tetragonal SrCuGaSi2(100) in I-4m2, #119 (8.5 Å thick) was studied in PBEsol, where its surface energy per unit area equals 0.88 J m⁻². Within MACE-MPA-0 (machine-learned potential), orthorhombic LaRh6In5(010) in Cmmm, #65 (20.4 Å thick) is found to have a surface energy per unit area of 1.08 J m⁻². Within HSE06, orthorhombic BaIrIn2(110) in Cmcm, #63 (12.3 Å thick) (remark: doubtful: it includes the strain energy of another functional's geometry) is found to have a surface energy per unit area of 0.92 J m⁻². Within N12, monoclinic V3WCr(001) in C2/m, #12 (11.7 Å thick) (remark: doubtful: it includes the strain energy of another functional's geometry) is found to have a surface energy per unit area of 3.15 J m⁻². Within HSEsol, tetragonal WZnAl2(100) in I-4m2, #119 (3.7 Å thick) (remark: doubtful: it includes the strain energy of another functional's geometry) is found to have a surface energy per unit area of 2.43 J m⁻². Within PBEsol, tetragonal Co4CuAl5(101) in P4/mmm, #123 (11.1 Å thick) is found to have a surface energy per unit area of 2.81 J m⁻². tetragonal WIr2Ga(110) in P4/mmm, #123 (8.0 Å thick) was studied in r2SCAN+SOC (remark: doubtful: it includes the strain energy of another functional's geometry), where its surface energy per unit area equals 2.64 J m⁻². Within PBEsol, the (11-20) surface of CdZn2S2Te in P3m1 (10.2 Å film) is found to have a surface energy per unit area of 0.31 J m⁻². Within PBEsol, trigonal Rh2NiZn3(10-10) in P-3m1, #164 (7.2 Å thick) is found to have a surface energy per unit area of 2.14 J m⁻². Within PBEsol, cubic RhNiAl2(110) in Fm-3m, #225 (16.6 Å thick) is found to have a surface energy per unit area of 1.73 J m⁻². Within GAM, tetragonal ZrInTe(100) in I4/mmm, #139 (8.0 Å thick) (remark: doubtful: it includes the strain energy of another functional's geometry) is found to have a surface energy per unit area of 0.74 J m⁻². Within PET-OMat-S (machine-learned potential), the (110) surface of CuV2O6 in P-1 (6.4 Å film) is found to have a surface energy per unit area of 0.41 J m⁻².